| crystal | theory | Al Hirshfeld charge (first product) [e] | new O–H bond length in the second product [Å] | BO_Mayer(O–H) of the new bond in product 2 | q_Hirshfeld(O) in product 2 [e] |
|---|---|---|---|---|---|
| the gas-phase abstraction Al(CH3)2Cl + O → Al(CH2)(CH3)Cl + OH | ωB97X-D3(BJ) | 0.55 | 0.98 | 0.99 | -0.17 |